DFT results

| formula | system | functional | remark | trap energy ET − EV for the +2/0 transition, with respect to the In0.5Ga0.5As valence band [eV] | depth of the (+2/0) level below the In0.5Ga0.5As conduction band minimum [eV] | thermodynamic transition level ε(+2/0) relative to the valence band maximum of amorphous Al2O3 [eV] | EC − Et (+2/0, a-Al2O3) [eV] |
|---|---|---|---|---|---|---|---|
| Ga at the As site near the cation-terminated In0.5Ga0.5As(001) interface with Al2O3 on top | in In0.5Ga0.5As, 0.7 Å from Al2O3/In0.5Ga0.5As interface 2, lower cation-terminated In0.5Ga0.5As(001) face, site coordinated by 2 Ga and 2 In | HSE06 | one site in one model; includes a wider rearrangement of the stack; the defect moves or rebonds away from this site; not converged with the cell's size; this method missed its lab check | 0.52 | 0.00 | 2.45 | 2.99 |